Computed values

crystal & symmetry & case & method & remark & tantalum-181 axial hyperfine constant (A∥ − a)/2 [MHz] \\
\hline
monoclinic ZrO2 & P21/c & Ta on Zr's site next to a vacancy of O, charge 0, spin 1/2, on the O site with 4 Zr at a mean 2.21 Å, about C1 symmetry, nucleus: Ta with 6 O at 2.03 to 2.22 Å, part of the defect and with the most spin & PBEsol on HSE06 geometries & transition-metal guests' couplings missed their lab check; the orbital term is left out, and may be large; the isotropic part lacks core polarization & -43.5 \\
ordered Hf$_{0.5}$Zr$_{0.5}$O$_2$ & No. 7 & Al-Ta pair (Al$_{Hf}$–Ta$_{Hf}$), polar orthorhombic phase, Hf and Zr in alternate (001) planes, charge -1, spin 1/2, about C1 symmetry, nucleus: Ta with 7 O at 1.97 to 2.34 Å, part of the defect and with the most spin & r2SCAN on HSE06 geometries & transition-metal guests' couplings missed their lab check; the orbital term is left out, and may be large; the isotropic part lacks core polarization; in a test radical the isotropic part was over 25% off the all-electron value & -61.1 \\
baddeleyite-type HfO$_2$ & - & Si-Ta pair (Si$_{Hf}$–Ta$_{Hf}$), charge 0, spin 1/2, about C1 symmetry, nucleus: Ta with 7 O at 1.97 to 2.24 Å, part of the defect, 4.0 Å from the atom with the most spin & DD-PBE0 on HSE06 geometries & transition-metal guests' couplings missed their lab check; the isotropic part lacks core polarization & 1.27 \\